Calculated properties

dititanium carbide in Fd-3m, B atom occupying a C lattice site, 12.5% B doping by PBE → DOS near E_F (about ±0.4 eV) 0.580 states/eV per atom
Ti2CSi in Pmn21 by PW91 → theoretical E_g 0.00 eV
VCrO2Cl2 in Pmm2, sheet, layer count 1 by LDA+U → theoretical E_g 0.93 eV
c-silicon(001) slab, H-capped slab of thickness 9.6 Å by HSEsol → ionization potential 5.55 eV
potassium aluminum molybdate(10-10) slab in P-3m1, t_film = 4.9 Å by HSE06@PBE → CBM depth below vacuum 5.50 eV
niobium phosphide(110) slab in I41md, t_film = 3.5 Å by HSE03 → E_vac − E_F 4.31 eV
ZnZr2PdIn in Cmmm by WC (remark: doubtful: it includes the strain energy of another functional's geometry) → E_f -0.47 eV/atom
willemite-II silicon nitride, O atom occupying a N lattice site, sublattice concentration 1/16 by PBE → cell parameter a 6.529 Å, ⟨d⟩ from the doped site to its 3 NNs 1.841 Å, relative change in volume per atom 0.979 %
BaN2 in C2/c, (010) surface, 8.7 Å film by PBE → E_vac − E_F 1.70 eV
Ag2Ta8O21 in C2/m, neutral O vacancy (site 6 of 8), 31-atom cell by r2SCAN → cell spin magnetic moment 2.001 μB, highest spin moment of any atom 0.667 μB
VMoO2 in P-3m1 by PBE (remark: doubtful) → average volume per atom 9.7 Å^3/atom
Cu2TlTe2 in I4/mmm, Cd substituting for Cu, 1 in 10 by r2SCAN → DOS near E_F (about ±0.4 eV) 0.351 states/eV per atom